With transition-state theory on r2SCAN+rVV10, we obtain for the reaction [C4H9S]* + Hf(NEtMe)4 → NEtMe* + [C4H9S]Hf(NEtMe)3 (Hf(NEtMe)4 = tetrakis(ethylmethylamido)hafnium) at a full inhibitor layer of butanethiol (bound by BuSH → C4H9S* + ½ H2; 5.7 per nm²), less one molecule per cell, on clean Ru(0001) surface (in-plane cell area 1.57 nm², pressure of the gas 10 Pa) (remark: not checked against measurements; from a constrained structure, not a true saddle; the final products' energy is unknown; with estimated vibrations) a log10 of the net rate per site in s⁻¹, ignoring competing reactions (150 °C) of -67.0, a log10 of the net rate per site in s⁻¹, ignoring competing reactions (250 °C) of -55.5 and a log10 of the net rate per site in s⁻¹, ignoring competing reactions (350 °C) of -47.7.
With transition-state theory on ωB97M-V//r2SCAN+rVV10, we obtain for the reaction O-H* + O-HfBr3* → (O)2HfBr2* + HBr (later ligand exchange; following O-H* + HfBr4 → O-HfBr3* + HBr; the grafted Hf is bonded to one O and one OH of the surface) on amorphous SiO2 with 4.1 OH/nm² (1.45 nm² supercell) (remark: r2SCAN+rVV10 missed its lab check on barriers; one patch of a glass that a learned potential made; the products lie above the transition state) a log10 of the rate constant of crossing the barrier in s⁻¹ (100 °C) of 5.1, a log10 of the rate constant of crossing the barrier in s⁻¹ (200 °C) of 6.8, a log10 of the rate constant of crossing the barrier in s⁻¹ (300 °C) of 7.9 and a log10 of the rate constant of crossing the barrier in s⁻¹ (400 °C) of 8.7.
With RPBE//rev-vdW-DF2, we obtain for the reaction Al(CH3CH(CH2)CH3)2* + Ti(N(CH3)2)2Cl2* → Al(CH3CH(CH2)CH3)2Cl* + Ti(N(CH3)2)2Cl* on Al-terminated γ-TiAl(110) (remark: this method puts whole depositions too far uphill) a reaction energy (each species adsorbed separately) of -0.07 eV.
With one-shot HSE06 on r2SCAN+rVV10 orbitals and geometries, we obtain for an unsupported (101) nanosheet comprising 5 cationic layers of t-Hf0.5Zr0.5O2 (P42/nmc) (+1.5% equibiaxial strain, adsorbate-free, plane-by-plane Hf/Zr alternation, hkl relative to a 3.6 × 3.6 × 5.2 Å cell) (remark: this method missed its lab check; it may have no barrier to the lower form; only metastable; the k-mesh can miss a band edge) an ionisation energy (from the bulk band edge, polarization's positive face) of 8.21 eV and an ionisation energy (from the bulk band edge, polarization's negative face) of 8.28 eV.
With LDA on r2SCAN geometries, we obtain for slip by 1/2[1-10] on (111) in Si (Fd-3m) (in the shuffle set, with 10×10²⁰ free holes per cm³) (remark: not checked against measurements) a unstable stacking fault energy (also relaxed sideways) of 1375 mJ/m².
With RPBE//rev-vdW-DF2, we obtain for the (001) face of diplatinum silicide (I4/mmm) (outer planes as cut: Pt2/Si/Pt2/Si at depths of 0.0/1.5/3.0/4.5 Å, axes: 4.0 × 4.0 × 6.0 Å) (remark: not checked against measurements) a surface energy (at mid-range chemical potentials) of 1.5 J/m2.
Calculations on the reaction Hf(MeCp)2Me(OMe) → Hf(MeCp)2(OMe)* + Me* (Hf(MeCp)2Me(OMe) = methoxo(methyl)bis(methylcyclopentadienyl)hafnium) on amorphous WO3 with 4.1 OH/nm² (model of the native oxide on W) (in-plane cell area 1.46 nm², pressure of the gas 10 Pa) with transition-state theory on optB88-vdW//r2SCAN+rVV10 (remark: r2SCAN+rVV10 missed its lab check on sticking probabilities; a lower path may exist; one patch of a glass that a learned potential made; with estimated vibrations) yield a log10 of the net rate per site in s⁻¹, ignoring competing reactions (150 °C) of -3.6, a log10 of the net rate per site in s⁻¹, ignoring competing reactions (250 °C) of -3.6, a log10 of the net rate per site in s⁻¹, ignoring competing reactions (350 °C) of -3.7 and a log10 of the net rate per site in s⁻¹, ignoring competing reactions (450 °C) of -4.1.
Calculations on the reaction [Sn(HO2)(OH)5]²⁻ + H2O2 ⇌ [Sn(HO2)2(OH)4]²⁻ + H2O in aqueous solution (ligand, in any protonation state: peroxide) with r2SCAN-D4/SMD//B3LYP-D4 with 12 explicit outer waters (remark: not checked against measurements, and ωB97M-V/SMD's mean absolute error on binding constants is 1.8 log units) yield a log10 of the equilibrium constant at 25 °C of -0.3.
Calculations on a surface Ti atom (bonded to H and 8 Si, and to Ge of the adsorbate; level with the adsorbate-free surface's top heavy atom; one of 2 alike) beside intact adsorbed GeH4 on pristine C54 TiSi2(001) (θ = 0.64 nm⁻²) with r2SCAN ΔSCF on r2SCAN+rVV10 geometries (remark: its lab check passed, but had no case like this; the thin slab distorts; the surface is metastable, as it has a lower form; partly dissociated, with a bond stretched by over 18%; at best metastable, as a reacted form is lower) yield a core-level Ti 2p3/2 binding-energy shift (relative to the substrate's own line) of 0.62 eV, an initial-state part of the Ti 2p3/2 shift (relative to the substrate's own line) of 0.95 eV and a final-state (screening) part of the Ti 2p3/2 shift (relative to the substrate's own line) of -0.33 eV.
Calculations on C interstitial at the Σ5 (210)[001] symmetric tilt grain boundary in CsCl-type RuAl (1.19 nm² per solute atom) with RPBE (remark: not checked against measurements) yield a Rice-Wang change in the work of separation per solute atom (negative if embrittling) (solute at its most stable site on either fracture surface) of -0.62 eV.
Calculations on an O atom (neighbours Ga at 1.87 Å (which has 5 O), Zn at 1.97 Å (4 O), In at 2.07 Å (6 O), Zn at 2.32 Å (4 O); 3.83 Å from the defect) at interstitial H (charge -1; as H on metal; nearest metals Zn at 1.7 Å, Zn at 1.7 Å, In at 3.0 Å, In at 3.2 Å and Ga at 3.3 Å) in amorphous mixed oxide of indium, gallium and zinc in the atomic proportions 3:1:2 with HSE06 ΔSCF on r2SCAN geometries (remark: not checked against measurements; a learned potential made the glass; the structure isn't a minimum in HSE06; usually not the lowest form at this charge; includes a lasting rearrangement of the glass; without the cell's charged background, about 0.2 eV higher per unit of positive charge) yield a core-level O 1s binding-energy shift (relative to its element's mean in the defect-free film) of 0.11 eV.
Calculations on an O atom (neighbours In at 2.10 Å (which has 5 O), In at 2.12 Å (5 O), In at 2.30 Å (6 O), In at 2.30 Å (6 O)) in amorphous In2O3 (defect-free, quenched sample 4, 1 eV broadening, energy scale calibrated to ZnO's measured peak) with LAK with a full core hole on r2SCAN geometries (remark: such values missed their lab check; a learned potential made the glass) yield an onset of the O K-edge absorption (where the cross-section reaches 0.25 Mb) of 531.51 eV, a centroid of the O K-edge absorption (over 528 to 548 eV) of 538.20 eV, a peak energy of the O K-edge absorption (1st of 3 peaks) of 533.4 eV, a peak energy of the O K-edge absorption (2nd of 3 peaks) of 537.8 eV and a peak energy of the O K-edge absorption (3rd of 3 peaks) of 543.8 eV.
Calculations on the Mo solute atom at the (111) surface of copper (Fm-3m) (unreconstructed stepped (332) surface, 11.7 Å wide terraces, close-packed B steps with triangular microfacets, one first-layer Cu at the terrace center replaced by Mo every 7.6 Å parallel to the step) with r2SCAN+rVV10 on rescaled PBEsol geometries (remark: relaxed with another moment than this method's; a lower electronic state may be missing) yield a magnetic moment of Mo of 1.9 μB.
Calculations on a polar o-phase (Pca21) HfO2 (111) film with 5 layers of metal ions and vacuum on both sides (polar axis along c, 1 O per surface replaced by 2 Cl each, per 45 Å² cell) with r2SCAN+rVV10 (remark: not checked against measurements) yield a mean bond length of O bound to 4 cations (at the polarization's negative face) of 2.16 Å and a mean Bader charge of O bound to 4 cations (at the polarization's negative face) of -1.32 e.
With r2SCAN, we obtain for an In atom (bonded to 5 O; 3.91 Å from the defect) at an O vacancy (charge 0; the missing O was bonded to 1 In, 1 Ga and 1 Zn; nearest metals Ga at 1.4 Å, Zn at 1.5 Å, In at 2.8 Å, Ga at 3.3 Å and Zn at 3.5 Å) in amorphous mixed oxide of indium, gallium and zinc in the atomic proportions 1:1:4 (remark: not checked against measurements; a learned potential made the glass; with the core hole its sign may differ) an initial-state In 1s binding-energy shift (relative to its element's mean in the defect-free film) of -0.08 eV and an initial-state In 1s binding-energy shift (relative to the same atom without the defect) of -0.15 eV.
Calculations on gaseous Y(iPr-fmd) (name: (N,N'-diisopropylformamidinato)yttrium) with ωB97X-D3(BJ) yield a zero-point energy of 5.902 eV.
With scalar-relativistic r2SCAN, we obtain for a pair of neutral Br and Os atoms in vacuum (lowest state identified, spin-unrestricted SCF) a net number of unpaired spins (0.8 Å apart) of 1, a net number of unpaired spins (0.9 Å apart) of 1, a net number of unpaired spins (1 Å apart) of 3, a net number of unpaired spins (1.1 Å apart) of 1, a net number of unpaired spins (1.2 Å apart) of 1 and a net number of unpaired spins (1.3 Å apart) of 1.
With r2SCAN, we obtain for S on O's site in monoclinic ZrO2 (P21/c) (on the O site with 3 Zr neighbours at a mean 2.09 Å, net spin 1 μB at charge +3 and 0 μB at charge +2, in a metastable form at charge +2) (remark: it has rearranged away from the named sites; one charge is never the lowest (negative U); such values missed their lab check) a relaxation energy (charge +3, from the geometry of charge +2) of 0.85 eV, a Huang Rhys factor (charge +3, from the geometry of charge +2) of 21, an effective phonon energy (charge +3, along the +3/+2 configuration coordinate) of 33 meV, a relaxation energy (charge +2, from the geometry of charge +3) of 1.00 eV, a Huang Rhys factor (charge +2, from the geometry of charge +3) of 24 and an effective phonon energy (charge +2, along the +3/+2 configuration coordinate) of 34 meV.
With r2SCAN+rVV10//rev-vdW-DF2, we obtain for SiBrI3 on tetragonal WSi2(112) with Si termination (remark: the same calculation in rev-vdW-DF2 missed its lab check on binding energies; an adsorbate has partly split; some starts fell apart, so it may be short-lived) a harmonic free energy of adsorption at 10 Pa (200 °C) of -0.81 eV, a harmonic free energy of adsorption at 10 Pa (300 °C) of -0.56 eV and a harmonic free energy of adsorption at 10 Pa (400 °C) of -0.31 eV.
Calculations on HCOOH on hydroxylated bixbyite Y2O3(111) with 3.1 bridging OH per nm² (adsorbed without dissociation, 0.52/nm²) with rev-vdW-DF2//r2SCAN+rVV10 (remark: not checked against measurements; at best metastable, as a reacted form is lower in r2SCAN+rVV10) yield an adsorption energy (negative if bound) of -1.27 eV.
Calculations on dissolved Na in CoSi2 (Fm-3m) (rich limits set by the pure elements or spontaneous vacancies, ignoring other compounds) with optB86b-vdW on r2SCAN geometries (remark: the same calculation in r2SCAN missed its lab check; this route is in doubt) yield an equilibrium activation energy of diffusion by Si vacancies, from its most stable site (Co-rich) of 2.28 eV and an equilibrium activation energy of diffusion by Si vacancies, from its most stable site (Si-rich) of 3.29 eV.
Calculations on an O atom (bonded to N, and to Mo of the surface) of intact adsorbed N2O on clean Mo(110) surface (θ = 0.89 nm⁻²) with r2SCAN on r2SCAN+rVV10 geometries (remark: at best metastable, as a reacted form is lower) yield a Bader charge of O (ground state) of -0.67 e, a Bader charge of O (with the core hole, counting its charge) of -0.49 e and an adsorbate's gain of Bader electrons with the core hole (which overstates the charge transfer) of 0.80.
With r2SCAN, we obtain for an O atom (bonded to 1 In, 2 Ga and 1 Zn; 3.13 Å from the defect) at an O vacancy (charge +2; the missing O was bonded to 3 In; nearest metals In at 2.2 Å, In at 2.3 Å, In at 2.4 Å, Zn at 2.8 Å and Ga at 3.4 Å) in amorphous InGaZnO4 quenched at 3 K/ps (remark: not checked against measurements; a learned potential made the glass; includes a lasting rearrangement of the glass; without the cell's charged background, about 0.2 eV higher per unit of positive charge; with the core hole its sign may differ) an initial-state O 1s binding-energy shift (relative to its element's mean in the defect-free film) of 0.19 eV and an initial-state O 1s binding-energy shift (relative to the same atom without the defect) of 0.09 eV.
Calculations on a F_Se center in 2H-molybdenum diselenide (P63/mmc) with r2SCAN+rVV10 yield a unpaired electrons (charge +1) of 0.0, a unpaired electrons (charge 0) of 1, a unpaired electrons (charge -1) of 0.0 and a local moment on the F atom (charge 0, in its PAW sphere) of 0.04 μB.